Crystal, Space group, Case, Functional, Total magnetic moment per atom [Bohr magnetons per atom]
SnAlFe, I4mm, -, WC, 0.33
PdIr3Ce2Si4, P-4m2, at 2.5 GPa, HSE12, 0.21
NbV2TiO8, P2/m, at 5 GPa, MS-B86bl, 0.25
NiCuO2, C2/m, spins up-up-down, HSE06, 0.08
FeRbSe2, C2/c, -, r2SCAN, 0.00
CoCsS2, Immm, -2.25% biaxial strain in the (100) plane, SOGGA, 0.22
CoFe3Ni4, P4/mmm, +4.5% shear strain between [100] and [001], r2SCAN, 1.65
Ni3Co2Rh2Ir, Fmmm, -, SOGGA, 0.79
Co2Fe7, P-3m1, +1.5% biaxial strain in the (0001) plane, LDA, 2.21
γ-MnS, P63mc, spins parallel, r2SCAN, 2.50
Pd9FeMn2, P-3m1, on the lattice of Mn2FeNi9, r2SCAN, 1.11
MgAu2Gd, Fm-3m, -, HSE06, 1.89